Computed values

cubic GaZnPt6 in Fm-3m
functional: r²SCAN
electrical resistivity of a square nanowire 8 nm wide at 300 K (r2SCAN): 41.7 μΩ-cm

monoclinic Ta2Sc3N6 in C2/m
functional: PBEsol
net magnetization: 0.00 μB per atom